| formula | symmetry | case | experiment | functional | remark | result |
|---|---|---|---|---|---|---|
| NbMoN2 | P-6m2 | (11-20) surface, 8.7 Å film | - | DFT (PBEsol) | - | computed VBM–CBM gap 0.00 eV |
| zirconium titanate | Pc, #7 | - | - | DFT (PBEsol) | - | minimum distance between any two atoms 1.833 Å |
| Ge2Sc2SeTe4 | Cm | Pb substituting for Sc (next to 2 Se and 4 Te), 1 in 8 | - | DFT (LDA) | - | computed largest Eg near the Fermi energy 0.707 eV; computed E_gap (HOMO-LUMO) 0.000 eV |
| Ga3PSb2 | I-4m2 | (100) surface, 4.2 Å film | - | r2SCAN+D3(BJ) | doubtful: it includes the strain energy of another functional's geometry | γ_surf 0.60 J/m^2 |
| ilmenite magnesium metastannate | - | (0001) face, 14.3-Å-thick slab | - | DFT (PBE) | - | ionisation energy 6.10 eV |
| InAl₂P₂As | P3m1, #156 | neutral vacant As site (VAs), supercell size: 24 atoms, reference: pure elements | - | rSCAN | doubtful: it includes the strain energy of another functional's geometry | defect formation energy 2.31 eV |
| SnSSe | C2/m, #12 | freestanding sheet, number of layers: 1 | - | HSE06@PBE | - | computed Eg^dir 1.771 eV |
| 2H-tantalum disulphide | - | freestanding sheet, number of layers: 3 | - | PBE+D3(BJ) | - | cleaving energy 0.55 J/m^2 |
| Si₅C | Imm2, #44 | B replacing C (BC), with 20% boron | - | DFT (PBEsol) | - | D(E) averaged from about 0.4 eV below to about 0.4 eV above EF 0.087 states/eV per atom |
| ferroelectric orthorhombic hafnium(IV) oxide | - | (100) face, 5.2-Å-thick slab | bulk HfO2 (phase not stated): smallest direct gap = 5.9 eV | HSE06@PBE | - | computed Eg^dir 5.937 eV |
| PtPd₂ | I4/mmm, #139 | (001) face, 11.9-Å-thick slab | - | EAM (force field) | - | γ_surf 1.39 J/m^2 |
| Y2ScAlN4 | R-3m | C substituting for N (next to 3 Al and 3 Y), 1 in 16 | - | B3LYP | - | computed largest Eg near the Fermi energy 1.210 eV; computed E_gap (HOMO-LUMO) 1.210 eV; M_tot per cell 1 Bohr magnetons; maximum spin magnetic moment on a single atom 0.431 Bohr magnetons |
| Ta₂VMoO₆ | R3, #146 | - | - | DFT (PBEsol) | doubtful: the cell and its end members may not have kept one structure | enthalpy of mixing ΔH_mix from the R3 end members V₃MoO₆ and Ta₃MoO₆ -50.75 meV atom⁻¹ |
| TiAu₂ | I4/mmm, #139 | (100) face, 6.8-Å-thick slab | - | MACE-MPA-0 (machine-learned potential) | - | γ_surf 1.55 J/m^2 |
| beta-Si3N4 | P63/m | (0001) surface, 4.4 Å film | Si3N4 (phase not stated): mean surface energy = 1.8 J/m² (clean powder) | DFT (LDA) | doubtful: it includes the strain energy of another functional's geometry | γ_surf 3.38 J/m^2 |
| TiCoNi2Al2 | P3m1 | - | - | SevenNet-0 (machine-learned potential) | - | formation energy from the elements -0.66 eV per atom |
| Heusler Ru₂TiSn | Fm3̄m, #225 | (110) face, 4.4-Å-thick slab | - | DFT (PBEsol) | doubtful | D(E) averaged from about 0.2 eV below to about 0.2 eV above EF 0.889 states/eV per atom |
| MgCdZn₂O₄ | Amm2, #38 | (010) face, 3.9-Å-thick slab | - | DFT (LDA) | doubtful: it includes the strain energy of another functional's geometry | γ_surf 2.84 J/m^2 |
| SiGe5N8 | Pm | B substituting for Ge (site 3 of 5), 1 in 10 | - | DFT (PBEsol) | - | substitution energy E_sub 0.34 eV |
| PdPtGeSi | Cm, #8 | - | - | MACE-MPA-0 (machine-learned potential) | - | shear modulus (VRH average) 51.95 GPa; Hill-averaged Young's modulus 139.3 GPa; highest Gamma-point phonon wavenumber of the calculated cell 337.8 1/cm; enthalpy of mixing ΔH_mix from the Cm end members Pd₂GeSi and Pt₂GeSi -11.89 meV atom⁻¹ |
| Al₃AsSb₂ | Imm2, #44 | (010) face, 19.1-Å-thick slab | - | PBE+D3 | - | ionisation energy 4.84 eV |
| NbW₂ | Fmmm, #69 | - | - | DFT (LDA) | - | D(E) averaged from about 0.2 eV below to about 0.2 eV above EF 0.463 states/eV per atom; mean magnitude of the group velocity on the Fermi surface 7.859 10⁵ m/s |
| SnGeBi₂Sb₂S₈ | R3m, #160 | - | - | rVV10 | - | computed VBM–CBM gap 0.56 eV |
| fluorite-type cobalt disilicide | - | - | formation enthalpy = -24.6 kcal/mol (298 K) | SevenNet-0 (machine-learned potential) | - | formation energy from the elements -0.48 eV per atom |